Relaxed structures from a DFT study of Al on Hf's site next to interstitial H in HfZrO4 (Pc); polar orthorhombic phase, Hf and Zr in alternate (001) planes

They can include metastable forms, forms that only their symmetry keeps from distorting, and reference structures, such as a clean host or a free molecule. Many lattices were held, and may come from another functional. Learned potentials proposed many of the starting structures, and made any amorphous part.

A supercell with the defect (1 Al, 1 H, 23 Hf, 96 O and 24 Zr atoms, charge -1, net moment 1 μB), relaxed in HSE06:
145
Lattice="-5.2731 -10.1022 5.0861 -5.25 5.0511 -10.1482 5.2808 -5.0511 -10.1641" pbc="T T T"
Zr -0.08 -1.219 -17.726
O -1.395 -4.881 -16.5
O -1.384 0.181 -16.486
O -0.703 -2.2 -15.941
Hf -2.462 -6.227 -15.248
Hf 0.219 -3.872 -15.244
Hf -2.425 -1.173 -15.225
O -3.834 -5.236 -13.966
O -1.217 -4.83 -14.004
O -3.806 -0.169 -13.988
O -1.168 0.178 -13.964
O 0.732 -2.844 -13.48
O -4.56 -7.943 -13.418
O -1.963 -7.216 -13.442
O -4.563 -2.865 -13.436
O -1.926 -2.163 -13.419
Zr -0.212 -6.188 -12.769
Zr -2.769 -8.923 -12.683
Zr -5.418 -6.248 -12.681
Zr -2.803 -3.855 -12.694
Zr -0.129 -1.195 -12.689
Zr -2.777 1.188 -12.684
Zr 2.482 -3.92 -12.641
O 1.036 -5.103 -11.57
O -4.029 -10.276 -11.384
O -1.417 -9.929 -11.383
O -4.075 -5.229 -11.409
O -1.492 -4.896 -11.432
O -4.019 -0.185 -11.424
O -1.397 0.186 -11.407
O 3.765 -4.955 -11.325
O -3.343 -7.898 -10.879
O -0.677 -7.253 -10.895
O -5.977 -7.25 -10.864
H 1.319 -6.817 -10.948
O -3.362 -2.849 -10.888
O 1.91 -2.831 -10.887
O -5.993 -2.207 -10.885
O -0.714 -2.219 -10.903
O -3.334 2.201 -10.872
O 1.969 -7.526 -10.775
Hf -2.452 -6.231 -10.153
Hf -5.09 -3.877 -10.152
Hf 0.204 -3.893 -10.166
Hf -2.433 -1.184 -10.167
Hf -2.447 -11.303 -10.115
Hf -5.075 -8.918 -10.135
Hf 0.137 -8.932 -10.086
Hf -5.069 1.167 -10.144
Al 3.155 -6.253 -9.901
O 1.585 -5.274 -9.032
O -3.808 -10.258 -8.869
O -1.179 -9.936 -8.873
O -3.804 -5.23 -8.887
O 4.14 -4.951 -8.876
O -6.443 -4.88 -8.877
O -1.149 -4.905 -8.911
O -3.801 -0.195 -8.901
O -6.433 0.164 -8.877
O -1.179 0.158 -8.887
O -1.905 -7.254 -8.375
O -4.554 -2.874 -8.378
O -1.891 -2.199 -8.384
O -1.931 -12.286 -8.318
O -4.55 -7.904 -8.34
O 0.701 -7.949 -8.311
O -7.179 -7.232 -8.334
O 3.38 -7.248 -8.327
O 0.729 -2.915 -8.343
O -7.184 -2.188 -8.349
O -4.526 2.157 -8.338
Zr 2.503 -3.926 -7.67
Zr -0.151 -11.316 -7.598
Zr -2.789 -8.902 -7.58
Zr 2.501 -8.906 -7.602
Zr -5.41 -6.224 -7.585
Zr -0.124 -6.243 -7.632
Zr -8.041 -3.875 -7.589
Zr -2.774 -3.853 -7.617
Zr -5.4 -1.209 -7.587
Zr -0.127 -1.209 -7.614
Zr -2.764 1.167 -7.624
O 1.236 -5.24 -6.381
O -1.394 -4.854 -6.351
O -4.037 -0.151 -6.36
O -4.049 -10.273 -6.317
O 1.214 -10.286 -6.331
O -1.413 -9.928 -6.326
O -9.323 -5.218 -6.307
O -4.014 -5.21 -6.317
O -6.672 -4.88 -6.32
O -1.396 0.181 -6.32
O -3.378 -2.772 -5.9
O -0.724 -12.326 -5.806
O -3.354 -7.896 -5.784
O 1.916 -7.908 -5.784
O -5.975 -7.247 -5.785
O -0.728 -7.248 -5.824
O -8.633 -2.853 -5.793
O 1.917 -2.865 -5.806
O -5.993 -2.205 -5.778
O -0.714 -2.205 -5.817
O -3.349 2.216 -5.83
Hf 0.169 -13.996 -5.06
Hf -2.452 -11.285 -5.069
Hf 0.167 -8.922 -5.076
Hf -7.703 -6.223 -5.052
Hf -2.448 -6.198 -5.066
Hf 0.196 -3.872 -5.086
Hf -2.432 -1.174 -5.069
Hf -5.084 -8.921 -5.047
Hf -5.024 -3.858 -5.013
O -3.837 -0.18 -3.859
O -3.824 -10.308 -3.798
O -1.201 -9.935 -3.808
O -3.908 -5.373 -3.76
O -9.07 -5.243 -3.783
O -6.472 -4.85 -3.784
O -1.177 -4.904 -3.834
O -1.192 0.213 -3.767
O -1.917 -12.323 -3.298
O -7.171 -7.234 -3.266
O -1.929 -7.246 -3.284
O 0.69 -2.875 -3.253
O -4.583 -2.843 -3.261
O -1.899 -2.14 -3.301
O -4.587 -7.968 -3.228
Zr -2.797 -3.856 -2.601
Zr -2.802 -8.907 -2.522
Zr -5.422 -6.224 -2.497
Zr -0.164 -6.23 -2.529
Zr -0.214 -1.2 -2.467
O -1.388 -4.859 -1.253
O -4.052 -10.285 -1.24
O -1.441 -9.931 -1.25
O -4.054 -5.097 -1.209
O -3.377 -7.863 -0.729
O -5.984 -7.24 -0.67
O -0.713 -2.178 -0.612
Hf -2.469 -11.293 0.015
Hf -5.084 -8.931 0.03
Hf -2.444 -6.202 0.011
O -3.83 -10.277 1.28
O -3.818 -5.214 1.278
O -4.556 -7.917 1.812
